DFT results

[transition-state theory on optB88-vdW//r2SCAN+rVV10] Cu (111), bare, reaction [C3H3N2]* + Ru(tmm)(CO)3 → [C3H3N2]Ru(tmm)(CO)2* + CO (Ru(tmm)(CO)3 = tricarbonyl(trimethylenemethane)ruthenium) at a full inhibitor layer of imidazole (bound by imidazole → C3H3N2* + ½ H2; 6.1 per nm²), in-plane cell area 1.48 nm², pressure of the gas 10 Pa (remark: not checked against measurements; from a constrained structure, not a true saddle; the final products' energy is unknown; with estimated vibrations): log₁₀ of the net reaction rate per surface site (s⁻¹) at 150 °C, side reactions ignored = -29.6, log₁₀ of the net reaction rate per surface site (s⁻¹) at 250 °C, side reactions ignored = -24.1, log₁₀ of the net reaction rate per surface site (s⁻¹) at 350 °C, side reactions ignored = -20.4
[transition-state theory on optB88-vdW//r2SCAN+rVV10] bare TiN(100), reaction [C2H2N3]* + Mo(CO)6 → [C2H2N3]Mo(CO)5* + CO at a full inhibitor layer of 1,2,4-triazole (bound by triazole → C2H2N3* + ½ H2; 5.6 per nm²), less one molecule per cell,, 1.78 nm² cell, gas at 10 Pa (remark: not checked against measurements; from a constrained structure, not a true saddle; with estimated vibrations): Arrhenius activation energy Ea with the adsorbed state as initial state, T = 250 °C = 1.42 eV, common logarithm of the forward reaction rate coefficient (per second, from the adsorbed state) at 250 °C = -3.1, lg(k_rev/s⁻¹), T = 250 °C = 4.8, log10 of the reactive sticking probability at 250 °C = -11.2
[transition-state theory on optB88-vdW//r2SCAN+rVV10] disordered RuO2/Ru(0001) with 3.8 OH nm⁻², a stand-in for ruthenium's native oxide, reaction Ta(NMe2)5 → C10H29N5Ta* + H* (by C-H scission; Ta(NMe2)5 = pentakis(dimethylamido)tantalum), in-plane cell area 1.57 nm², pressure of the gas 10 Pa (remark: r2SCAN+rVV10 missed its lab check on sticking probabilities; its electronic state is in doubt; one patch of a glass that a learned potential made; other bonds change too; the product can fall back, so it assumes a further step that takes 1 s; with estimated vibrations): log₁₀ of the net reaction rate per surface site (s⁻¹) at 150 °C, side reactions ignored = -9.6, log₁₀ of the net reaction rate per surface site (s⁻¹) at 250 °C, side reactions ignored = -7.7, log₁₀ of the net reaction rate per surface site (s⁻¹) at 350 °C, side reactions ignored = -6.5, log₁₀ of the net reaction rate per surface site (s⁻¹) at 450 °C, side reactions ignored = -6.7
[transition-state theory on HSE06-D3(BJ)//r2SCAN+rVV10] amorphous HfO2 with 6.7 OH per nm², trimethylgallium adsorbed on a full inhibitor layer of (dimethylamino)trimethylsilane (bound by SiMe3(NMe2) + H* → SiC3H9* + C2H7N; 2.5 per nm²), 1.19 nm² cell, gas at 10 Pa (remark: not checked against measurements; one patch of a glass that a learned potential made; with estimated vibrations): log10 of the equilibrium fractional coverage by the intact molecule at 250 °C, ignoring reactions = -8.2
[transition-state theory on r2SCAN+rVV10] Ru (0001), bare, reaction [C2H5S]* + Ru(tmm)(CO)3 → [C2H5S]Ru(tmm)(CO)2* + CO (Ru(tmm)(CO)3 = tricarbonyl(trimethylenemethane)ruthenium) at a full inhibitor layer of diethyl disulfide (bound by Et2S2 → 2 C2H5S*; 2.5 per nm²), in-plane cell area 1.57 nm², pressure of the gas 10 Pa (remark: not checked against measurements; from a constrained structure, not a true saddle; with estimated vibrations): log10 A (s⁻¹), reaction from the adsorbed state, 250 °C = 12.5, common logarithm of the forward reaction rate coefficient (per second, from the adsorbed state) at 250 °C = -17.9
[transition-state theory on optB88-vdW//r2SCAN+rVV10] W (110), bare, reaction Ta(NtBu)(NMe2)3 → Ta(NtBu)(NMe2)2* + NMe2* (Ta(NtBu)(NMe2)3 = (tert-butylimido)tris(dimethylamido)tantalum) at a full inhibitor layer of butanethiol (bound by BuSH → C4H9S* + ½ H2; 6.1 per nm²), in-plane cell area 1.48 nm², pressure of the gas 10 Pa (remark: not checked against measurements; from a constrained structure, not a true saddle; with estimated vibrations): common logarithm of the forward reaction rate coefficient (per second, from the adsorbed state) at 250 °C = -75.9
[optB88-vdW//r2SCAN+rVV10] amorphous SiO2 with 4.1 OH per nm², reaction [C2H3O2]* + CoCp(CO)2 → [C2H3O2]Co(C5H5)(CO)* + CO (CoCp(CO)2 = dicarbonyl(cyclopentadienyl)cobalt) at a full inhibitor layer of acetic acid (bound by AcOH + OH* → C2H3O2* + H2O; 3.4 per nm²), less one molecule per cell,, 1.45 nm² cell (remark: not checked against measurements; one patch of a glass that a learned potential made; the slab has a lower form): ΔEr for forming the adsorbed products from the non-interacting reactants = 0.69 eV
[transition-state theory on optB88-vdW//r2SCAN+rVV10] OH-terminated wurtzite ZnO(0001) with a bridging hydroxyl density of 5.6 nm⁻², reaction O-H* + Ru(EtCp)2 → O-Ru(EtCp)* + EtCpH (Ru(EtCp)2 = bis(ethylcyclopentadienyl)ruthenium) at a full inhibitor layer of (dimethylamino)trimethylsilane (bound by SiMe3(NMe2) + H* → SiC3H9* + C2H7N; 2.8 per nm²), in-plane cell area 1.44 nm², pressure of the gas 10 Pa (remark: not checked against measurements; from a constrained structure, not a true saddle; the final products' energy is unknown; the polar slab has an unscreened field; with estimated vibrations): log₁₀ of the net reaction rate per surface site (s⁻¹) at 150 °C, side reactions ignored = -50.4, log₁₀ of the net reaction rate per surface site (s⁻¹) at 250 °C, side reactions ignored = -41.1, log₁₀ of the net reaction rate per surface site (s⁻¹) at 350 °C, side reactions ignored = -34.7
[transition-state theory on r2SCAN+rVV10] Ta (110), bare, MoF6 adsorbed, in-plane cell area 1.23 nm², pressure of the gas 10 Pa (remark: the adsorbed molecule has a nearly broken bond): log10 of the equilibrium fractional coverage by the intact molecule at 250 °C, ignoring reactions = 0.0
[transition-state theory on HSE06-D3(BJ)//r2SCAN+rVV10] hydroxylated hexagonal La2O3(0001), with 10.0 OH per nm², reaction O-H* + MoF6 → O-MoF5* + HF (with that O pulled off the surface in the product's settled form), 1.20 nm² cell, gas at 10 Pa (remark: r2SCAN+rVV10 missed its lab check on sticking probabilities; a higher saddle may lie on the way; an unconfirmed saddle; an upper limit; includes a surface proton's move; the slab has a lower form; the surface has many forms, and lower ones may exist): common logarithm of the forward reaction rate coefficient (per second, from the adsorbed state) at 250 °C = -6.6
[transition-state theory on r2SCAN+rVV10] a-Al2O3 with an OH site density of 7.2 sites/nm², reaction O-H* + WOCl4 → O-WOCl3* + HCl at a full inhibitor layer of (dimethylamino)trimethylsilane (bound by SiMe3(NMe2) + H* → SiC3H9* + C2H7N; 2.7 per nm²), in-plane cell area 1.11 nm², pressure of the gas 10 Pa (remark: not checked against measurements; one patch of a glass that a learned potential made; the slab has a lower form; with estimated vibrations): log₁₀ of the net reaction rate per surface site (s⁻¹) at 250 °C, side reactions ignored = -6.9, log₁₀ of the net reaction rate per surface site (s⁻¹) at 400 °C, side reactions ignored = -5.6, log₁₀ of the net reaction rate per surface site (s⁻¹) at 550 °C, side reactions ignored = -4.7
[r2SCAN+rVV10] Pt (111), bare, reaction HfCl4 → HfCl3* + Cl* at a full inhibitor layer of pyridine (bound by pyridine → C5H4N* + ½ H2; 4.2 per nm²), less one molecule per cell,, supercell area of 1.67 nm² (remark: the inhibitors move aside, over an unknown barrier): net Bader charge of the reacting Pt atom at the TS = 0.03 e, net Bader charge of the reacting Hf atom at the TS = 2.28 e, net Bader charge of the reacting Cl atom at the TS = -0.46 e